Calculated properties

DFT (PBEsol) gives the Y-Rh compound YRh₂ in Fd3̄m, cubic (-0.75% equibiaxial strain in (001)) an E(ε) − E(0) of 1.349 meV per atom and an average in-plane normal stress (+ tensile, − compressive) of -1.704 GPa.